{"formula": "AgNb₂F₁₂", "sg": "P1̄", "case": "start: HSE06", "xc": "DFT (HSE06)", "band gap of the HSE06 run from which G0W0 starts [eV]": 3.25}
{"formula": "La₂NiGaO₆", "sg": "P2₁/c", "case": "start: HSE06", "xc": "DFT (HSE06)", "band gap of the HSE06 run from which G0W0 starts [eV]": 1.30}
{"formula": "MnWO4", "sg": "P2/c", "case": "start: HSE06", "xc": "DFT (HSE06)", "band gap of the HSE06 run from which G0W0 starts [eV]": 3.34}